First-principles data

[r2SCAN meta-GGA] SrZn12 (Fm-3c), (110) surface: specific surface energy = 1.15 J/m2
[r2SCAN meta-GGA] SrPoO3 (Pnma): calculated density = 6.63 g/cm3, cohesive energy = 4.46 eV per atom
[r2SCAN+U] Ca4V2O9 (P21/m): modulus of rigidity (G) = 26 GPa, E-modulus = 69 GPa
[HSE06 hybrid DFT] K3NaSn4O6 (#146): calculated energy gap = 1.79 eV
[r2SCAN meta-GGA] Bi9VO16 (P4/n): calculated density = 8.57 g/cm3, energy relative to the most stable decomposition products = 7 meV/atom, cohesive energy = 4.20 eV per atom
[HSE06 hybrid DFT] BeAl10Si5C4N12 (#156): calculated energy gap = 4.31 eV
[r2SCAN+rVV10] Bi3SbTe6 (#166): bulk modulus K = 30 GPa
[DFT (PBEsol)] TbMoSi (#59), (001) surface plane: specific surface energy = 1.02 J/m2
[r2SCAN meta-GGA] MgSi5P2 (#115): calculated density = 2.28 g/cm3, energy relative to the most stable decomposition products = 62 meV/atom, cohesive energy = 4.18 eV per atom
[r2SCAN meta-GGA] Sr2Ir5Ga2 (#166), (0001) surface plane: WF = 2.54 eV
[HSE06 hybrid DFT] AlCrTa2O8 (#44): calculated minimum vertical gap between the valence and conduction bands = 4.23 eV, calculated density = 7.46 g/cm3, energy relative to the most stable decomposition products = 28 meV/atom
[r2SCAN meta-GGA] Sc4Zr4In (#139) (remark: the magnetic order is undecided): net magnetization = 0.00 Bohr magnetons per atom